DFT results

Task: estimate the HISS result for the (100) surface plane of Sr2Pd (I4/mcm, tetragonal) (7.4 Å film).
Answer: workfunction 2.49 eV

Q: What does r2SCAN+SOC give for the (110) surface plane of Mg4AgGa5 (P4/mmm, tetragonal) (8.4 Å film)?
A: The workfunction is 3.92 eV.